* zinc-blende aluminum arsenide (F-43m), Va_As-Be_Al associate, charge +2, C3v symmetry, local vibrational mode: the highest of 2 found about its light atoms, 2-fold degenerate: r²SCAN share of the mode's kinetic energy (on the defect's Be) 0.92, share of the mode's kinetic energy (on an As 2.21 Å from the defect's Be, the highest in share of 3 such) 0.02, share of the mode's kinetic energy (on an As 2.21 Å from the defect's Be, the 2nd highest in share of 3 such) 0.02, share of the mode's kinetic energy (on an As 2.21 Å from the defect's Be, the 3rd highest in share of 3 such) 0.02
* α-quartz GeO2 (P3121), interstitial H, charge +1, C1 symmetry, local vibrational mode: the 3rd highest of 3, a bend or wag of H across its bond to O, in a phonon gap: r²SCAN share of the mode's kinetic energy (on the defect's H) 0.79, share of the mode's kinetic energy (on an O 0.99 Å from the defect's H) 0.08, share of the mode's kinetic energy (on a nearby O) 0.04, angle of the motion from the c axis (for the defect's H) 39 degrees
* HfZrO4 (Pc), Ti on Hf's site next to interstitial H, polar orthorhombic phase, Hf and Zr in alternate (001) planes, charge 0, C1 symmetry, local vibrational mode: the highest of 3, mainly a stretch of O-H: r²SCAN share of the mode's kinetic energy (on the defect's H) 0.94, share of the mode's kinetic energy (on an O 0.97 Å from the defect's H) 0.06
* hexagonal La2O3 (P-3m1), Y on La's site next to interstitial H, charge +1, C1 symmetry, local vibrational mode: the 2nd highest of 3, a bend or wag of H across its bond to O: r²SCAN share of the mode's kinetic energy (on the defect's H) 0.99, angle of the motion from the c axis (for the defect's H) 83 degrees